Calculated properties

r²SCAN gives Ni$_{3}$Cu in Pnma a net magnetization of 0.47 μB per atom.

r²SCAN gives NaCuH$_{3}$ in P-1 an avg. Bader charge (Na) of 0.85 e, an avg. Bader charge (Cu) of 0.14 e and an avg. Bader charge (H) of -0.33 e.